Relaxed structures from a DFT study of a neutral N atom on Si's site in H-covered 4H-SiC(11-20)

They can include metastable forms and reference structures, such as a clean host or a free molecule. Learned potentials proposed many of the starting structures, and made any amorphous part.

A slab (C64H32NSi63, net moment 1 μB), relaxed in r2SCAN+rVV10 with the first 32 atoms held:
160
Lattice="10.6518 0 0 0 10.0684 0 0 0 25" pbc="T T F"
H 2.848 2.021 6
H 8.174 2.021 6
H 1.073 4.538 6
H 6.399 4.538 6
H 4.253 7.055 6
H 9.579 7.055 6
H 0.702 9.572 6
H 6.028 9.572 6
H 0.509 2.25 6.335
H 5.835 2.25 6.335
H 4.06 4.767 6.335
H 9.386 4.767 6.335
H 1.266 7.284 6.335
H 6.592 7.284 6.335
H 3.041 9.801 6.335
H 8.367 9.801 6.335
Si 0 0 7.217
Si 5.326 0 7.217
C 0 1.89 7.217
C 5.326 1.89 7.217
Si 3.551 2.517 7.217
Si 8.877 2.517 7.217
C 3.551 4.407 7.217
C 8.877 4.407 7.217
Si 1.775 5.034 7.217
Si 7.101 5.034 7.217
C 1.775 6.924 7.217
C 7.101 6.924 7.217
Si 3.551 7.551 7.217
Si 8.877 7.551 7.217
C 3.551 9.441 7.217
C 8.877 9.441 7.217
Si 2.653 0.004 8.738
Si 7.98 0.004 8.739
C 2.661 1.894 8.741
C 7.988 1.895 8.742
Si 0.892 2.521 8.739
Si 6.218 2.521 8.738
C 0.892 4.402 8.746
C 6.218 4.402 8.742
Si 4.448 5.038 8.739
Si 9.774 5.038 8.74
C 4.439 6.929 8.743
C 9.765 6.929 8.743
Si 0.883 7.555 8.74
Si 6.209 7.555 8.739
C 0.883 9.436 8.744
C 6.21 9.436 8.743
Si 5.321 0.001 10.276
Si 10.647 0.001 10.279
C 0 1.894 10.275
C 5.326 1.893 10.271
Si 3.552 2.518 10.275
Si 8.878 2.519 10.278
C 3.555 4.405 10.275
C 8.881 4.406 10.278
Si 1.78 5.036 10.282
Si 7.106 5.036 10.275
C 1.774 6.928 10.278
C 7.1 6.928 10.275
Si 3.548 7.552 10.28
Si 8.874 7.553 10.28
C 3.547 9.439 10.273
C 8.872 9.44 10.276
Si 2.66 -0.001 11.81
Si 7.986 0.001 11.815
C 2.661 1.893 11.807
C 7.988 1.895 11.814
Si 0.886 2.517 11.814
Si 6.212 2.517 11.808
C 0.891 4.404 11.82
C 6.217 4.404 11.807
Si 4.44 5.035 11.813
Si 9.769 5.036 11.818
C 4.437 6.927 11.817
C 9.764 6.929 11.817
Si 0.887 7.551 11.818
Si 6.213 7.551 11.814
C 0.885 9.439 11.815
C 6.211 9.438 11.811
C 5.321 1.892 13.342
Si 3.546 2.515 13.343
Si 7.111 5.036 13.339
C 3.548 9.436 13.345
Si 5.323 10.066 13.346
Si 10.649 -0.001 13.353
C 10.649 1.895 13.353
Si 8.876 2.518 13.352
C 3.547 4.403 13.353
C 8.889 4.406 13.36
Si 1.774 5.036 13.361
C 1.772 6.928 13.358
C 7.101 6.928 13.353
Si 3.55 7.55 13.358
Si 8.875 7.552 13.356
C 8.874 9.439 13.353
Si 7.986 0.004 14.89
C 2.646 1.885 14.866
C 7.986 1.898 14.888
Si 0.882 2.519 14.892
Si 6.211 2.514 14.875
C 0.908 4.406 14.919
C 6.219 4.404 14.856
Si 4.455 5.044 14.869
Si 9.762 5.042 14.911
C 4.436 6.932 14.899
C 9.758 6.933 14.9
Si 0.885 7.548 14.9
Si 6.208 7.554 14.892
C 0.881 9.436 14.89
C 6.214 9.436 14.879
Si 2.655 10.066 14.877
Si 10.643 0.006 16.426
C 5.315 1.861 16.398
C 10.637 1.899 16.431
Si 3.55 2.477 16.39
Si 8.864 2.535 16.427
C 3.641 4.359 16.433
Si 7.053 5.058 16.403
C 1.779 6.924 16.441
C 7.087 6.938 16.437
Si 3.541 7.563 16.449
Si 8.86 7.565 16.434
C 3.542 9.449 16.407
C 8.872 9.45 16.435
Si 5.32 10.052 16.413
C 8.839 4.414 16.453
Si 1.827 5.043 16.458
N 4.472 4.711 17.626
C 5.931 4.37 17.786
Si 2.665 0.01 17.944
C 2.642 1.887 17.919
C 7.943 1.922 17.935
Si 0.892 2.524 17.948
Si 6.168 2.507 17.921
C 0.874 4.39 17.944
C 9.778 6.929 17.939
C 0.915 9.426 17.926
C 6.253 9.438 17.926
Si 7.982 0.042 17.956
Si 9.765 5.058 17.961
C 4.439 7.107 17.967
Si 0.881 7.564 17.957
Si 6.198 7.568 17.981
H 3.981 4.52 18.491
H 6.233 4.843 18.728
H 3.165 2.249 18.812
H 8.445 2.3 18.833
H 9.272 7.298 18.839
H 0.407 9.776 18.834
H 5.72 9.784 18.821
H 1.355 4.733 18.872
H 3.902 6.962 18.899
H 0.207 2.055 19.191
H 5.474 2.064 19.17
H 9.085 4.593 19.208
H 1.553 7.097 19.205
H 6.92 7.086 19.2
H 3.358 9.628 19.183
H 8.681 9.666 19.197

A slab (C64H32NSi63, net moment 1 μB), relaxed in r2SCAN+rVV10 with the first 32 atoms held:
160
Lattice="10.6518 0 0 0 10.0684 0 0 0 25" pbc="T T F"
H 2.848 2.021 6
H 8.174 2.021 6
H 1.073 4.538 6
H 6.399 4.538 6
H 4.253 7.055 6
H 9.579 7.055 6
H 0.702 9.572 6
H 6.028 9.572 6
H 0.509 2.25 6.335
H 5.835 2.25 6.335
H 4.06 4.767 6.335
H 9.386 4.767 6.335
H 1.266 7.284 6.335
H 6.592 7.284 6.335
H 3.041 9.801 6.335
H 8.367 9.801 6.335
Si 0 0 7.217
Si 5.326 0 7.217
C 0 1.89 7.217
C 5.326 1.89 7.217
Si 3.551 2.517 7.217
Si 8.877 2.517 7.217
C 3.551 4.407 7.217
C 8.877 4.407 7.217
Si 1.775 5.034 7.217
Si 7.101 5.034 7.217
C 1.775 6.924 7.217
C 7.101 6.924 7.217
Si 3.551 7.551 7.217
Si 8.877 7.551 7.217
C 3.551 9.441 7.217
C 8.877 9.441 7.217
Si 2.654 0.004 8.739
Si 7.98 0.004 8.741
C 2.662 1.894 8.741
C 7.988 1.895 8.743
Si 0.892 2.521 8.738
Si 6.219 2.521 8.739
C 0.891 4.402 8.743
C 6.217 4.402 8.742
Si 4.447 5.039 8.737
Si 9.773 5.038 8.739
C 4.439 6.929 8.742
C 9.765 6.929 8.743
Si 0.883 7.555 8.739
Si 6.209 7.556 8.74
C 0.884 9.436 8.744
C 6.209 9.436 8.746
Si 5.323 0.001 10.282
Si 10.648 0.001 10.279
C 0.001 1.893 10.273
C 5.327 1.894 10.276
Si 3.553 2.519 10.275
Si 8.879 2.518 10.28
C 3.553 4.405 10.272
C 8.88 4.405 10.274
Si 1.779 5.036 10.276
Si 7.105 5.036 10.274
C 1.775 6.928 10.275
C 7.1 6.929 10.277
Si 3.548 7.553 10.278
Si 8.874 7.553 10.28
C 3.548 9.439 10.276
C 8.873 9.44 10.278
Si 2.663 0.001 11.815
Si 7.989 0.001 11.82
C 2.664 1.894 11.81
C 7.99 1.894 11.818
Si 0.888 2.517 11.809
Si 6.216 2.517 11.814
C 0.888 4.404 11.81
C 6.214 4.405 11.806
Si 4.439 5.036 11.808
Si 9.765 5.035 11.813
C 4.438 6.929 11.814
C 9.763 6.929 11.816
Si 0.887 7.552 11.814
Si 6.213 7.554 11.817
C 0.887 9.438 11.815
C 6.213 9.44 11.82
C 0 1.893 13.344
Si 3.554 2.517 13.344
C 3.549 4.404 13.343
C 8.873 4.404 13.348
Si 1.772 5.035 13.346
Si 7.102 5.043 13.336
Si 0.001 0 13.353
C 5.328 1.891 13.357
Si 8.878 2.516 13.359
C 1.775 6.928 13.352
C 7.1 6.937 13.359
Si 3.55 7.552 13.351
Si 8.877 7.554 13.356
C 3.552 9.438 13.354
C 8.876 9.44 13.361
Si 5.329 10.066 13.361
Si 2.665 -0.001 14.891
Si 7.991 0.003 14.907
C 2.663 1.89 14.87
C 7.998 1.895 14.908
Si 0.892 2.516 14.875
Si 6.231 2.532 14.873
C 0.881 4.405 14.879
C 6.212 4.412 14.855
Si 4.433 5.04 14.876
Si 9.759 5.029 14.887
C 4.436 6.932 14.891
C 9.761 6.922 14.892
Si 0.885 7.552 14.89
Si 6.21 7.551 14.906
C 0.89 9.436 14.889
C 6.212 9.451 14.913
Si 10.646 0 16.426
C 0.026 1.887 16.405
C 5.323 1.999 16.444
Si 3.52 2.54 16.399
C 3.518 4.413 16.403
C 8.875 4.392 16.432
Si 1.76 5.045 16.414
Si 7.101 4.987 16.4
C 1.779 6.935 16.429
Si 8.871 7.542 16.431
Si 3.552 7.562 16.428
C 8.877 9.422 16.437
C 3.567 9.455 16.438
Si 5.342 0.048 16.459
Si 8.903 2.51 16.454
C 7.094 6.893 16.453
N 5.955 2.66 17.63
C 6.093 4.155 17.791
C 2.654 1.895 17.928
Si 0.891 2.519 17.942
C 0.854 4.384 17.92
Si 4.414 5.013 17.925
C 4.465 6.893 17.935
C 9.786 6.914 17.936
C 0.915 9.424 17.931
Si 2.658 0.022 17.954
C 8.22 1.795 17.992
Si 9.761 5.044 17.956
Si 0.882 7.562 17.952
Si 6.207 7.561 17.965
C 6.245 9.444 17.957
Si 8.024 10.055 18
H 5.612 2.26 18.496
H 6.659 4.289 18.722
H 3.153 2.284 18.823
H 1.369 4.734 18.825
H 3.95 7.239 18.839
H 9.276 7.286 18.832
H 0.397 9.776 18.833
H 8.19 2.37 18.911
H 5.744 9.779 18.876
H 0.216 2.047 19.183
H 3.745 4.547 19.176
H 9.064 4.591 19.195
H 1.577 7.09 19.189
H 6.889 7.079 19.206
H 8.65 9.455 19.219
H 3.346 9.631 19.198

A slab (C64H32NSi63, net moment 1 μB), relaxed in r2SCAN+rVV10 with the first 32 atoms held:
160
Lattice="10.6518 0 0 0 10.0684 0 0 0 25" pbc="T T F"
H 2.848 2.021 6
H 8.174 2.021 6
H 1.073 4.538 6
H 6.399 4.538 6
H 4.253 7.055 6
H 9.579 7.055 6
H 0.702 9.572 6
H 6.028 9.572 6
H 0.509 2.25 6.335
H 5.835 2.25 6.335
H 4.06 4.767 6.335
H 9.386 4.767 6.335
H 1.266 7.284 6.335
H 6.592 7.284 6.335
H 3.041 9.801 6.335
H 8.367 9.801 6.335
Si 0 0 7.217
Si 5.326 0 7.217
C 0 1.89 7.217
C 5.326 1.89 7.217
Si 3.551 2.517 7.217
Si 8.877 2.517 7.217
C 3.551 4.407 7.217
C 8.877 4.407 7.217
Si 1.775 5.034 7.217
Si 7.101 5.034 7.217
C 1.775 6.924 7.217
C 7.101 6.924 7.217
Si 3.551 7.551 7.217
Si 8.877 7.551 7.217
C 3.551 9.441 7.217
C 8.877 9.441 7.217
Si 2.653 0.004 8.737
Si 7.979 0.004 8.739
C 2.661 1.894 8.739
C 7.988 1.895 8.742
Si 0.892 2.521 8.739
Si 6.218 2.521 8.738
C 6.219 4.402 8.746
Si 4.448 5.038 8.737
Si 9.774 5.038 8.742
C 4.439 6.929 8.741
C 9.764 6.929 8.743
Si 0.883 7.554 8.74
Si 6.209 7.555 8.739
C 0.883 9.435 8.743
C 6.209 9.436 8.743
C 0.893 4.402 8.751
Si 5.32 0 10.276
Si 10.646 0.001 10.277
C 0 1.895 10.273
C 5.326 1.894 10.272
Si 3.552 2.518 10.273
Si 8.878 2.519 10.278
C 3.556 4.404 10.272
C 8.884 4.406 10.281
Si 1.781 5.036 10.29
Si 7.109 5.036 10.28
C 1.773 6.928 10.277
C 7.101 6.928 10.275
Si 3.548 7.552 10.276
Si 8.874 7.553 10.279
C 3.545 9.439 10.271
C 8.871 9.44 10.274
Si 7.984 0 11.813
C 2.658 1.892 11.803
C 7.988 1.895 11.813
Si 0.885 2.518 11.811
Si 6.214 2.516 11.81
C 0.888 4.404 11.842
C 6.226 4.404 11.818
Si 4.447 5.036 11.805
Si 9.766 5.037 11.823
C 4.438 6.927 11.809
C 9.761 6.928 11.815
Si 0.885 7.55 11.816
Si 6.212 7.55 11.813
C 0.882 9.438 11.811
C 6.21 9.437 11.811
Si 2.657 10.067 11.808
Si 10.642 0.003 13.344
C 5.321 1.892 13.343
C 10.642 1.897 13.339
Si 3.546 2.51 13.336
C 3.553 4.399 13.326
Si 3.545 7.552 13.345
C 3.546 9.434 13.341
Si 5.32 10.066 13.346
Si 8.873 2.518 13.353
C 8.901 4.405 13.376
Si 1.796 5.043 13.374
Si 7.099 5.037 13.368
C 1.772 6.929 13.354
C 7.098 6.927 13.354
Si 8.874 7.549 13.354
C 8.869 9.437 13.35
Si 7.979 0.001 14.886
C 2.655 1.868 14.86
C 7.98 1.897 14.885
Si 0.888 2.481 14.876
Si 6.203 2.52 14.88
C 6.177 4.407 14.899
Si 4.382 5.045 14.869
Si 9.801 5.043 14.921
C 4.426 6.931 14.88
C 9.761 6.93 14.893
Si 6.202 7.55 14.889
Si 0.884 7.562 14.896
C 6.205 9.438 14.883
C 0.869 9.454 14.874
Si 2.651 10.055 14.877
C 0.996 4.376 14.986
C 3.33 4.383 16.345
N 1.801 4.708 16.259
Si 5.31 0.007 16.414
C 5.309 1.897 16.407
C 10.637 1.881 16.415
Si 3.531 2.491 16.386
Si 8.869 2.522 16.421
C 8.862 4.402 16.427
Si 7.078 5.043 16.429
C 7.092 6.927 16.431
C 1.764 7.114 16.424
Si 3.521 7.572 16.406
Si 8.864 7.561 16.425
C 8.863 9.442 16.429
C 3.551 9.455 16.416
Si 10.638 10.066 16.425
C 1.061 4.421 17.53
Si 9.935 5.065 17.806
Si 2.653 0.007 17.944
C 2.658 1.872 17.912
C 7.942 1.902 17.926
Si 6.179 2.531 17.933
Si 0.943 2.564 17.865
C 6.066 4.389 17.875
Si 4.292 5.061 17.885
C 4.419 6.924 17.913
C 9.792 6.917 17.914
Si 6.178 7.554 17.945
C 6.219 9.421 17.922
Si 7.963 0.021 17.95
Si 0.881 7.587 17.953
C 0.894 9.456 17.951
H 1.639 4.865 18.35
H 3.164 2.265 18.8
H 8.449 2.276 18.824
H 6.491 4.777 18.814
H 9.267 7.187 18.837
H 3.896 7.297 18.801
H 0.391 9.845 18.848
H 5.702 9.772 18.824
H 9.579 4.477 19.129
H 3.65 4.594 19.148
H 5.497 2.053 19.173
H 0.242 2.329 19.161
H 1.553 7.097 19.199
H 6.863 7.086 19.189
H 3.346 9.612 19.182
H 8.653 9.632 19.191

A slab (C64H32NSi63, net moment 1 μB), relaxed in r2SCAN+rVV10 with the first 32 atoms held:
160
Lattice="10.6518 0 0 0 10.0684 0 0 0 25" pbc="T T F"
H 2.848 2.021 6
H 8.174 2.021 6
H 1.073 4.538 6
H 6.399 4.538 6
H 4.253 7.055 6
H 9.579 7.055 6
H 0.702 9.572 6
H 6.028 9.572 6
H 0.509 2.25 6.335
H 5.835 2.25 6.335
H 4.06 4.767 6.335
H 9.386 4.767 6.335
H 1.266 7.284 6.335
H 6.592 7.284 6.335
H 3.041 9.801 6.335
H 8.367 9.801 6.335
Si 0 0 7.217
Si 5.326 0 7.217
C 0 1.89 7.217
C 5.326 1.89 7.217
Si 3.551 2.517 7.217
Si 8.877 2.517 7.217
C 3.551 4.407 7.217
C 8.877 4.407 7.217
Si 1.775 5.034 7.217
Si 7.101 5.034 7.217
C 1.775 6.924 7.217
C 7.101 6.924 7.217
Si 3.551 7.551 7.217
Si 8.877 7.551 7.217
C 3.551 9.441 7.217
C 8.877 9.441 7.217
Si 2.653 0.004 8.737
Si 7.98 0.004 8.74
C 2.661 1.894 8.741
C 7.989 1.896 8.746
Si 0.891 2.521 8.743
Si 6.219 2.521 8.74
C 0.892 4.401 8.746
C 6.22 4.402 8.745
Si 4.45 5.038 8.735
Si 9.774 5.038 8.743
C 4.441 6.928 8.738
C 9.765 6.929 8.743
Si 0.882 7.556 8.735
Si 6.21 7.555 8.738
C 0.882 9.437 8.745
C 6.21 9.436 8.743
Si 5.322 0.001 10.277
Si 10.644 0.004 10.279
C 5.327 1.894 10.276
C 10.65 1.894 10.283
Si 3.552 2.518 10.276
Si 8.878 2.519 10.285
C 3.558 4.404 10.268
C 8.884 4.406 10.285
Si 1.781 5.035 10.28
Si 7.111 5.035 10.279
C 1.775 6.929 10.266
C 7.103 6.927 10.272
Si 3.549 7.552 10.269
Si 8.874 7.552 10.279
C 3.546 9.439 10.271
C 8.871 9.44 10.278
Si 2.656 0.001 11.806
Si 7.988 0.002 11.82
C 2.656 1.891 11.808
C 7.992 1.896 11.826
Si 0.884 2.517 11.827
Si 6.215 2.516 11.817
C 0.888 4.4 11.82
C 6.23 4.403 11.818
Si 4.45 5.032 11.8
Si 9.77 5.034 11.831
C 4.443 6.926 11.798
C 9.764 6.928 11.816
Si 6.217 7.549 11.809
Si 0.885 7.555 11.798
C 0.88 9.444 11.815
C 6.212 9.437 11.812
C 5.314 1.889 13.346
Si 3.539 2.51 13.344
C 3.552 4.395 13.318
Si 1.792 5.038 13.341
C 1.781 6.923 13.314
C 7.106 6.926 13.348
Si 3.552 7.553 13.326
C 3.544 9.437 13.338
Si 5.319 10.066 13.345
Si 0 0 13.365
C 0.005 1.917 13.391
Si 8.874 2.517 13.375
C 8.913 4.404 13.396
Si 7.114 5.032 13.366
Si 8.878 7.549 13.355
C 8.874 9.44 13.36
Si 4.412 5.037 14.846
C 4.449 6.921 14.845
C 2.639 1.875 14.876
C 7.965 1.888 14.902
Si 6.184 2.512 14.89
C 6.189 4.396 14.882
C 9.755 6.926 14.898
Si 0.89 7.499 14.85
Si 6.213 7.55 14.88
C 0.883 9.397 14.888
C 6.199 9.439 14.886
Si 2.644 10.052 14.875
Si 7.976 10.064 14.898
Si 0.896 2.541 14.953
C 1.016 4.487 14.994
Si 9.8 5.044 14.967
N 1.893 5.098 16.146
C 3.327 4.489 16.323
C 1.814 6.67 16.306
C 5.244 1.909 16.416
Si 3.452 2.547 16.415
Si 8.854 2.506 16.442
Si 7.056 5.026 16.425
C 7.085 6.914 16.426
Si 3.54 7.505 16.363
Si 8.859 7.538 16.438
C 3.52 9.394 16.397
C 8.855 9.422 16.443
Si 10.637 10.014 16.427
Si 5.277 10.066 16.409
C 10.626 1.856 16.458
C 8.843 4.387 16.461
C 2.589 1.847 17.929
C 7.907 1.89 17.937
Si 6.141 2.524 17.939
C 6.031 4.382 17.872
Si 4.268 5.064 17.891
C 4.414 6.923 17.904
C 9.781 6.867 17.926
Si 0.922 7.348 17.86
Si 6.171 7.55 17.937
C 0.941 9.248 17.862
C 6.198 9.417 17.913
Si 2.637 10.023 17.926
Si 7.943 0.013 17.956
Si 0.804 2.382 18.06
Si 9.599 5.012 18.066
C 0.512 4.141 18.449
H 3.121 2.186 18.826
H 8.402 2.256 18.846
H 6.464 4.771 18.805
H 3.886 7.326 18.775
H 9.373 7.323 18.837
H 0.412 9.485 18.796
H 5.684 9.761 18.821
H 3.579 4.604 19.13
H 1.611 6.9 19.105
H 0.177 1.61 19.184
H 5.464 2.051 19.183
H 1.192 4.608 19.159
H 8.639 4.747 19.184
H 6.856 7.089 19.181
H 3.34 9.591 19.168
H 8.624 9.621 19.202

A slab (C64H32NSi63, net moment 1 μB), relaxed in r2SCAN+rVV10 with the first 32 atoms held:
160
Lattice="10.6518 0 0 0 10.0684 0 0 0 25" pbc="T T F"
H 2.848 2.021 6
H 8.174 2.021 6
H 1.073 4.538 6
H 6.399 4.538 6
H 4.253 7.055 6
H 9.579 7.055 6
H 0.702 9.572 6
H 6.028 9.572 6
H 0.509 2.25 6.335
H 5.835 2.25 6.335
H 4.06 4.767 6.335
H 9.386 4.767 6.335
H 1.266 7.284 6.335
H 6.592 7.284 6.335
H 3.041 9.801 6.335
H 8.367 9.801 6.335
Si 0 0 7.217
Si 5.326 0 7.217
C 0 1.89 7.217
C 5.326 1.89 7.217
Si 3.551 2.517 7.217
Si 8.877 2.517 7.217
C 3.551 4.407 7.217
C 8.877 4.407 7.217
Si 1.775 5.034 7.217
Si 7.101 5.034 7.217
C 1.775 6.924 7.217
C 7.101 6.924 7.217
Si 3.551 7.551 7.217
Si 8.877 7.551 7.217
C 3.551 9.441 7.217
C 8.877 9.441 7.217
Si 2.653 0.004 8.739
Si 7.98 0.004 8.738
C 7.989 1.895 8.744
Si 0.893 2.521 8.742
Si 6.218 2.522 8.737
C 0.892 4.402 8.744
C 6.218 4.402 8.743
Si 4.447 5.037 8.74
Si 9.774 5.038 8.739
C 4.439 6.928 8.741
C 9.766 6.929 8.742
Si 0.883 7.555 8.739
Si 6.209 7.555 8.737
C 0.883 9.436 8.743
C 6.21 9.435 8.742
C 2.663 1.895 8.75
Si 5.322 0.001 10.274
Si 10.648 0.002 10.278
C 0.004 1.894 10.281
C 5.328 1.893 10.272
Si 3.553 2.519 10.291
Si 8.883 2.52 10.279
C 3.553 4.403 10.277
C 8.881 4.406 10.275
Si 1.778 5.035 10.279
Si 7.106 5.036 10.276
C 1.774 6.928 10.274
C 7.102 6.928 10.271
Si 3.548 7.552 10.275
Si 8.875 7.553 10.277
C 3.546 9.441 10.273
C 8.873 9.44 10.273
Si 2.658 0 11.812
Si 7.989 0.001 11.811
C 2.659 1.894 11.845
C 8 1.895 11.818
Si 0.887 2.521 11.824
Si 6.222 2.519 11.802
C 0.888 4.406 11.815
C 6.216 4.404 11.809
Si 4.44 5.033 11.814
Si 9.764 5.035 11.816
C 4.439 6.925 11.806
C 9.763 6.929 11.813
Si 6.214 7.549 11.808
Si 0.887 7.551 11.813
C 0.884 9.439 11.812
C 6.214 9.437 11.805
C 5.327 1.891 13.322
Si 7.098 5.033 13.35
C 7.103 6.926 13.344
Si 3.553 7.549 13.342
Si 8.875 7.553 13.35
C 3.55 9.433 13.334
Si 5.324 10.065 13.335
Si 0 0.003 13.35
C 0.024 1.897 13.38
Si 3.569 2.526 13.376
Si 8.873 2.52 13.369
C 3.551 4.406 13.353
C 8.875 4.404 13.355
Si 1.776 5.036 13.352
C 1.774 6.93 13.351
C 8.875 9.445 13.35
Si 7.979 0.006 14.885
C 7.945 1.9 14.901
Si 0.922 2.53 14.926
Si 6.151 2.528 14.867
C 0.889 4.411 14.889
C 6.202 4.407 14.882
Si 9.761 5.038 14.892
Si 4.431 5.05 14.892
C 4.446 6.941 14.866
C 9.757 6.933 14.888
Si 0.877 7.56 14.885
Si 6.211 7.552 14.877
C 0.878 9.445 14.881
C 6.213 9.437 14.869
Si 2.666 10.031 14.877
C 2.771 1.873 15.002
C 5.073 1.872 16.34
N 3.562 2.233 16.263
Si 10.638 0.015 16.42
C 10.625 1.903 16.435
Si 8.845 2.541 16.426
C 8.865 4.415 16.432
C 3.541 4.605 16.417
Si 7.087 5.039 16.423
Si 1.785 5.073 16.409
C 7.094 6.929 16.423
C 1.754 6.956 16.42
Si 3.542 7.518 16.414
Si 8.865 7.561 16.425
C 3.549 9.381 16.391
C 8.867 9.448 16.426
Si 5.286 10.036 16.385
C 2.821 1.918 17.522
Si 1.049 2.562 17.814
Si 2.685 0.037 17.861
Si 7.943 0.036 17.929
C 7.834 1.901 17.866
Si 6.048 2.53 17.867
C 0.878 4.404 17.906
C 6.14 4.385 17.904
Si 9.778 5.051 17.949
C 9.784 6.932 17.935
Si 0.883 7.588 17.943
Si 6.197 7.566 17.944
C 6.214 9.427 17.9
C 0.928 9.457 17.915
Si 4.41 5.076 17.955
C 4.446 6.95 17.957
H 3.395 2.344 18.352
H 8.242 2.312 18.801
H 1.4 4.742 18.81
H 6.672 4.652 18.827
H 9.271 7.292 18.834
H 3.945 7.356 18.843
H 0.435 9.816 18.826
H 5.694 9.78 18.801
H 5.412 2.056 19.132
H 0.73 1.982 19.151
H 3.731 4.588 19.195
H 9.095 4.583 19.192
H 1.576 7.119 19.181
H 6.903 7.11 19.18
H 8.642 9.689 19.181
H 3.354 9.797 19.158

A slab (C64H32NSi63, net moment 1 μB), relaxed in r2SCAN+rVV10 with the first 32 atoms held:
160
Lattice="10.6518 0 0 0 10.0684 0 0 0 25" pbc="T T F"
H 2.848 2.021 6
H 8.174 2.021 6
H 1.073 4.538 6
H 6.399 4.538 6
H 4.253 7.055 6
H 9.579 7.055 6
H 0.702 9.572 6
H 6.028 9.572 6
H 0.509 2.25 6.335
H 5.835 2.25 6.335
H 4.06 4.767 6.335
H 9.386 4.767 6.335
H 1.266 7.284 6.335
H 6.592 7.284 6.335
H 3.041 9.801 6.335
H 8.367 9.801 6.335
Si 0 0 7.217
Si 5.326 0 7.217
C 0 1.89 7.217
C 5.326 1.89 7.217
Si 3.551 2.517 7.217
Si 8.877 2.517 7.217
C 3.551 4.407 7.217
C 8.877 4.407 7.217
Si 1.775 5.034 7.217
Si 7.101 5.034 7.217
C 1.775 6.924 7.217
C 7.101 6.924 7.217
Si 3.551 7.551 7.217
Si 8.877 7.551 7.217
C 3.551 9.441 7.217
C 8.877 9.441 7.217
Si 2.653 0.004 8.742
Si 7.98 0.004 8.74
C 2.663 1.895 8.745
C 7.99 1.894 8.743
Si 0.893 2.52 8.742
Si 6.22 2.522 8.735
C 0.892 4.401 8.744
C 6.218 4.402 8.741
Si 4.447 5.039 8.736
Si 9.774 5.038 8.738
C 4.438 6.93 8.743
C 9.765 6.929 8.742
Si 0.883 7.555 8.74
Si 6.208 7.556 8.738
C 0.883 9.436 8.746
C 6.209 9.436 8.744
Si 5.321 0.002 10.277
Si 10.647 -0.001 10.283
C 0.004 1.892 10.283
C 5.33 1.894 10.268
Si 3.555 2.518 10.281
Si 8.884 2.518 10.278
C 3.554 4.406 10.269
C 8.882 4.405 10.273
Si 1.779 5.034 10.277
Si 7.108 5.038 10.271
C 1.773 6.927 10.276
C 7.1 6.929 10.273
Si 3.546 7.556 10.278
Si 8.873 7.552 10.278
C 3.544 9.442 10.282
C 8.872 9.438 10.277
Si 2.656 0 11.825
Si 7.988 -0.001 11.817
C 2.661 1.891 11.824
C 8.004 1.893 11.816
Si 0.89 2.513 11.826
Si 6.225 2.521 11.798
C 0.888 4.4 11.813
C 6.218 4.408 11.802
Si 4.442 5.043 11.799
Si 9.766 5.032 11.813
C 4.435 6.937 11.814
C 9.76 6.925 11.815
Si 0.883 7.548 11.815
Si 6.212 7.555 11.811
C 0.881 9.434 11.821
C 6.21 9.44 11.813
Si 5.316 0.004 13.344
C 5.329 1.896 13.316
Si 3.568 2.531 13.343
C 3.552 4.409 13.322
C 8.88 4.399 13.349
Si 1.774 5.026 13.348
Si 7.106 5.038 13.337
C 0.036 1.883 13.39
Si 8.887 2.51 13.365
C 1.769 6.921 13.352
C 7.096 6.933 13.352
Si 8.874 7.549 13.355
Si 3.54 7.555 13.355
C 8.87 9.436 13.359
C 3.536 9.453 13.375
Si 0.001 10.059 13.368
Si 6.186 2.528 14.848
Si 2.67 0.032 14.943
C 7.963 1.883 14.885
C 0.878 4.386 14.883
C 6.218 4.406 14.86
Si 4.442 5.01 14.854
Si 9.761 5.025 14.891
C 4.422 6.911 14.887
C 9.758 6.922 14.893
Si 0.89 7.532 14.897
Si 6.195 7.551 14.89
C 0.89 9.44 14.907
C 6.178 9.45 14.896
Si 7.964 10.06 14.893
C 2.793 1.988 14.994
Si 0.922 2.513 14.953
N 3.657 2.601 16.16
C 5.094 1.981 16.319
C 3.572 4.172 16.331
Si 5.224 0.03 16.408
Si 8.849 2.503 16.42
C 8.864 4.383 16.421
Si 1.79 4.933 16.417
Si 7.096 5.022 16.408
C 1.782 6.847 16.423
C 7.083 6.912 16.422
Si 3.519 7.524 16.417
Si 8.854 7.539 16.428
C 8.848 9.42 16.432
Si 10.627 10.045 16.445
C 10.631 1.866 16.46
C 3.5 9.417 16.464
C 7.838 1.858 17.861
Si 6.077 2.512 17.872
C 0.858 4.344 17.932
C 6.171 4.356 17.894
Si 4.415 4.927 17.892
Si 9.759 5.011 17.947
C 4.414 6.817 17.887
C 9.76 6.879 17.927
Si 0.867 7.488 17.942
Si 6.149 7.534 17.925
C 0.874 9.345 17.933
C 6.161 9.416 17.898
Si 7.914 10.062 17.931
Si 0.812 2.483 18.037
Si 2.617 10.001 18.039
C 2.456 1.729 18.294
H 8.257 2.259 18.793
H 1.369 4.71 18.832
H 6.665 4.676 18.82
H 3.884 7.14 18.791
H 9.271 7.254 18.834
H 0.345 9.662 18.843
H 5.67 9.751 18.822
H 3.199 2.28 18.861
H 5.411 2.048 19.123
H 3.738 4.474 19.14
H 10.572 2.114 19.187
H 9.074 4.536 19.184
H 1.547 7.021 19.186
H 6.839 7.112 19.181
H 3.324 9.376 19.199
H 8.59 9.63 19.189
